TlFeB2O6 [R-3]; r2SCAN+U; D_calc: 6.14 g/cm3; decomposition energy (negative if stable): -5 meV/atom